DFT results

- cadmium germanium nitride in I-42d: HSE06 hybrid DFT calculated least direct gap 2.02 eV
- Co2Fe15Sm2 (22-1) in Cm: r2SCAN meta-GGA surface energy 1.99 J/m2
- UNbC2 in R-3m: r2SCAN meta-GGA density 11.30 g/cm³, energy above competing phases -72 meV/atom, cohesive energy 7.33 eV/atom, states at Fermi level 0.73 per eV per atom
- Sr7Cu8MgO16 in C2/m: HSEsol density 5.86 g/cm³, energy above competing phases 69 meV/atom
- MoSb2O4(TeO3)2 in C2/c, (100) surface: r2SCAN meta-GGA (remark: on (100), nearest to O and Te) barrier to splitting gaseous H2 in r2SCAN 1.45 eV, transition-state energy for splitting H2 in r2SCAN 1.45 eV
- SeSi2 in Cmcm: r2SCAN meta-GGA magnetic moment 0.00 μB/atom
- HgPd in P2_13: r2SCAN meta-GGA magnetic moment 0.00 μB/atom
- Heusler Co2GaMn: r2SCAN meta-GGA largest atomic moment 2.95 μB, magnetisation 1.12 T, size of the spin polarisation at Fermi level 20 %, lead of parallel spins over the best other order 26 meV per magnetic atom [expt.: ordered moment 3 μB (L21, for Mn), saturation moment per atom 1.01 μB (cubic Heusler)]
- AcCs3F6 (010) in P2_1/c: r2SCAN meta-GGA surface energy 0.23 J/m2
- Cs2AgSbCl6 double perovskite in Fm-3m: r²SCAN+rVV10 bulk modulus 32 GPa
- KPb3Te4 (221) in Cmmm: r²SCAN+rVV10 ionization potential 4.19 eV
- Co7Fe3 (31-2) in C2/m: r2SCAN meta-GGA surface energy 2.52 J/m2
- Ag3CsO32Ta12 in P222: HSE06 hybrid DFT calculated band gap with spin-orbit coupling 3.75 eV, density 9.72 g/cm³, energy above competing phases 55 meV/atom
- BiSb7Te12 in C2/m, interstitial Co: r²SCAN+rVV10, against HSE06's band edges defect's donor level, below the conduction-band bottom 0.18 eV, defect's acceptor level, above the valence-band top 0.31 eV, defect's deepest level, from the nearer band edge 0.18 eV
- normal spinel magnesium aluminate: DD-RSH-CAM calculated band gap 9.32 eV
- Li2SrSiO4 in P3121: HSE06 hybrid DFT calculated band gap 6.48 eV
- Ga9Ni2Y3 (001) in Immm, spin-paired calculation: r2SCAN meta-GGA surface energy 1.28 J/m2
- C3Ti2Zr2 in R-3m: r2SCAN meta-GGA density 5.58 g/cm³, energy above competing phases 96 meV/atom, cohesive energy 7.07 eV/atom, states at Fermi level 0.60 per eV per atom
- GaNbZr in I4/mmm: r2SCAN meta-GGA shear modulus 49 GPa, Young's modulus 131 GPa
- N4Y3Zr in R-3m: r²SCAN+rVV10 formation energy -2.04 eV/atom
- Ba3ZnB5O10(PO4) in Pmn21: DD-r²SCANH with spin-orbit coupling calculated band gap 8.76 eV
- Ge32Si31Ta in P-43m: r2SCAN meta-GGA (remark: the magnetic order is undecided) magnetic moment 0.02 μB/atom
- AgTh2 in I4/mcm: r²SCAN+rVV10 magnetic moment 0.00 μB/atom
- O56Pt15SbSc16 in R-3m: r2SCAN meta-GGA formation energy -2.16 eV/atom
- scheelite-type CaF4Zn: r2SCAN meta-GGA elongation of the equilibrium shape 1, flatness of the equilibrium shape 1.09, share of the equilibrium shape on its main form of face 36 %, mean surface energy of the equilibrium shape 0.64 J/m², formation energy of a 5 nm particle -3.341 eV per atom, sphericity of the equilibrium shape 0.948
- zinc phosphorus trisulfide in C2/m: r²SCAN+rVV10 bulk modulus 36 GPa
- Ba3BiO8Sb in R3m, spin-paired calculation: r²SCANh volume 17.9 Å³/atom
- O6Ti2W in P-31m, neutral titanium-site vacancy: r²SCAN with the RPA's correction energy of a vacancy of Ti with the RPA's correction 3.14 eV
- AsSeTe in C2/m: r2SCAN meta-GGA (remark: with spin-orbit coupling) energy above competing phases 42 meV/atom
- In2O7V2 in C2/m: r2SCAN meta-GGA energy of a vacancy of O in a face 3.20 eV
- Al2Ce5Ru3 in P1: r2SCAN meta-GGA volume 23.2 Å³/atom
- Sr2Al3 in Fdd2: r2SCAN meta-GGA volume 27.9 Å³/atom